Formula; Symmetry; Case; Method; Lowest optical phonon at the zone centre (negative if imaginary) [cm⁻¹]
Pb5Se4Te; R3m; on the lattice of Hg5Se4Te; r2SCAN; -46.21
BaNiZn; P-6m2; -; SG4; 93.20